First-principles data

An F atom (bonded to Hf; one of 2 alike) of intact adsorbed HfF4 on hydroxylated monoclinic ZrO2(-111), with 4.5 bridging OH per nm² (coverage 0.75 per nm²) was studied in PBEsol ΔSCF on r2SCAN+rVV10 geometries (remark: not checked against measurements; a bond of the surface opens), where its E<sub>B</sub>(F 1s) − E<sub>B</sub>(F 1s, F bonded to Hf in HfF<sub>4</sub> gas) equals -3.03 eV.